First-principles data

| crystal | symmetry | case | method | ionization potential [eV] |
|---|---|---|---|---|
| Cs2GeBr6 | Fm-3m | (110) surface, 7.5 Å film | PBEsol+D3 | 6.22 |